Computed values

compound; case; method; remark; result
gaseous SiCl2(OtBu); name: (tert-butoxo)dichlorosilicon; G0W0@ωB97X-D3(BJ)//ωB97X-D3(BJ); not checked against measurements; "ionization energy of occupied level 7, counted from the highest, degenerate levels grouped 12.1 eV; ionization energy of occupied level 8, counted from the highest, degenerate levels grouped 12.5 eV; ionization energy of occupied level 9, counted from the highest, degenerate levels grouped 12.7 eV; ionization energy of occupied level 10, counted from the highest, degenerate levels grouped 12.9 eV; ionization energy of occupied level 11, counted from the highest, degenerate levels grouped 13.2 eV; ionization energy of occupied level 12, counted from the highest, degenerate levels grouped 13.6 eV"
gaseous InMe(OtBu); name: (tert-butoxo)(methyl)indium; G0W0@ωB97X-D3(BJ)//ωB97X-D3(BJ); not checked against measurements; "ionization energy of occupied level 7, counted from the highest, degenerate levels grouped 12.1 eV; ionization energy of occupied level 8, counted from the highest, degenerate levels grouped 12.9 eV; ionization energy of occupied level 9, counted from the highest, degenerate levels grouped 13.0 eV; ionization energy of occupied level 10, counted from the highest, degenerate levels grouped 13.8 eV; ionization energy of occupied level 11, counted from the highest, degenerate levels grouped 14.0 eV; ionization energy of occupied level 12, counted from the highest, degenerate levels grouped 15.1 eV"
gaseous S(OH); name: hydroxosulfur; G0W0@ωB97X-D3(BJ)//ωB97X-D3(BJ); not checked against measurements; "ionization energy of occupied level 7, counted from the highest, degenerate levels grouped 17.5 eV; ionization energy of occupied level 8, counted from the highest, degenerate levels grouped 18.0 eV; ionization energy of occupied level 9, counted from the highest, degenerate levels grouped 22.1 eV; ionization energy of occupied level 10, counted from the highest, degenerate levels grouped 22.9 eV; ionization energy of occupied level 11, counted from the highest, degenerate levels grouped 33.4 eV"
gaseous AlH(NEtMe); name: (ethylmethylamido)hydridoaluminium; G0W0@ωB97X-D3(BJ)//ωB97X-D3(BJ); not checked against measurements; "ionization energy of occupied level 7, counted from the highest, degenerate levels grouped 12.8 eV; ionization energy of occupied level 8, counted from the highest, degenerate levels grouped 13.2 eV; ionization energy of occupied level 9, counted from the highest, degenerate levels grouped 13.6 eV; ionization energy of occupied level 10, counted from the highest, degenerate levels grouped 14.5 eV; ionization energy of occupied level 11, counted from the highest, degenerate levels grouped 15.6 eV; ionization energy of occupied level 12, counted from the highest, degenerate levels grouped 16.0 eV"